{"compound": "Ti6PtGe2", "space_group": "P-62m", "method": "r2SCAN", "enthalpy of formation [eV/atom]": -0.67}